Calculated properties

compound	symmetry	case	functional	remark	result
Ba3NiRu2Ir3As6	F222	+2.4% biaxial strain in the (100) plane	rev-vdW-DF2	-	theoretical VBM–CBM gap 0.00 eV
Ta2NbW5	No. 38	-	rev-vdW-DF2	doubtful: it includes the strain energy of another functional's geometry	energy relative to the I4/mmm ordering 3.381 meV atom⁻¹
Sc2PtAl4Ge2	I4/mmm	-	PET-OMat-S (machine-learned potential)	-	isotropic shear modulus μ (Hill approximation) 41.95 GPa; Hill Young's modulus E_H 109.2 GPa; stiffness matrix element C11 143.2 GPa; stiffness matrix element C12 50.40 GPa; stiffness matrix element C13 69.02 GPa; stiffness matrix element C33 168.0 GPa
Ta2RhAuCo2Cd2	No. 115	+3% biaxial strain parallel to (110), zero out-of-plane strain	BEEF-vdW	-	net spin moment 0.14 μ_B/atom